First-principles data

Formula, Space group, Theory, Result
WScBa2O6, R-3m, r²SCAN+U, splitting between the top valence band and the next same-spin band 2.44 eV
CoCs3I5, Pnma, r²SCAN+U+rVV10, splitting between the top valence band and the next same-spin band 0.00 eV
monoclinic WO2, P21/c, r²SCAN+U, splitting between the top valence band and the next same-spin band 0.00 eV
NpCuPb2O6, C2/m, r2SCAN meta-GGA, splitting between the top valence band and the next same-spin band 0.16 eV
LiCrF4, P21/c, r²SCAN+U, splitting between the top valence band and the next same-spin band 0.10 eV
NiPbTeO6, P-31c, r²SCAN+U, splitting between the top valence band and the next same-spin band 0.05 eV
KYb(SO4)2, P-1, r2SCAN meta-GGA, splitting between the top valence band and the next same-spin band 0.08 eV; splitting between the highest spin-up and highest spin-down valence states 0.03 eV
Mo2P3O12, P-1, r²SCAN+U, splitting between the top valence band and the next same-spin band 0.00 eV
YbMnF7, P21, r²SCAN+U, splitting between the top valence band and the next same-spin band 0.00 eV; splitting between the highest spin-up and highest spin-down valence states 0.91 eV
mullite-type Al2Fe2Bi2O9, -, r²SCAN+U, splitting between the top valence band and the next same-spin band 0.00 eV
MnMg4S5, C2/m, r2SCAN meta-GGA, splitting between the top valence band and the next same-spin band 0.02 eV
TaMo2O8, Cm, r²SCAN+U, splitting between the top valence band and the next same-spin band 1.68 eV
PuOBr, P4/nmm, r2SCAN meta-GGA, splitting between the top valence band and the next same-spin band 0.29 eV
AgMn2InTe4, I-42m, r²SCAN+rVV10, splitting between the top valence band and the next same-spin band 0.00 eV
Ba3NpS6, R-3c, r²SCAN+rVV10, splitting between the top valence band and the next same-spin band 0.14 eV
K2Ca2OsO6, C2/m, r2SCAN meta-GGA, splitting between the top valence band and the next same-spin band 0.06 eV